Q: What does HSE06+SOC give for hole-type charge carriers in Sc₂O₂Te in I4/mmm, tetragonal?
A: The 300 K Seebeck coefficient when doped to 1e+18 carriers per cubic centimeter is 598 μV/K, the 300 K Seebeck coefficient when doped to 1e+19 carriers per cubic centimeter is 400 μV/K, the 300 K Seebeck coefficient when doped to 1e+20 carriers per cubic centimeter is 203 μV/K and the 300 K Seebeck coefficient when doped to 1e+21 carriers per cubic centimeter is 42 μV/K.

Q: What does HSE06+SOC give for electrons in Nb2MoO8 in P1?
A: The 300 K Seebeck coefficient when doped to 1e+18 carriers per cubic centimeter is -521 μV/K, the 300 K Seebeck coefficient when doped to 1e+19 carriers per cubic centimeter is -325 μV/K, the 300 K Seebeck coefficient when doped to 1e+20 carriers per cubic centimeter is -148 μV/K and the 300 K Seebeck coefficient when doped to 1e+21 carriers per cubic centimeter is -51 μV/K.